With PBEsol (partly with r²SCAN force constants) + T-matrix and Boltzmann transport, we obtain for an As<sub>P</sub> center in B3 AlP (charge state q = 0) (remark: the same calculation in r2SCAN missed its lab check) a lattice thermal conductivity κ<sub>L</sub> (300 K, 1e17 defects/cm³) of 82.6 W/m·K, a lattice component of the thermal conductivity at 300 K with 1 × 10¹⁸ defects per cm³ of 81.8 W/m·K, a κ<sub>ph</sub> (T = 300 K, n<sub>def</sub> = 1 × 10¹⁹ cm⁻³) of 75.4 W/m·K, a k<sub>ph</sub> (300 K, defect conc. 1e20 cm⁻³) of 52.0 W/m·K and a phonon thermal conductivity at 300 K and a defect density of 1 × 10²¹ cm⁻³ of 23.0 W/m·K.